With PBEsol, we obtain for ZnHg3W2O8 (zinc mercury tungsten oxide) [P1, no. 1] an energy of formation of -1.5 eV/atom.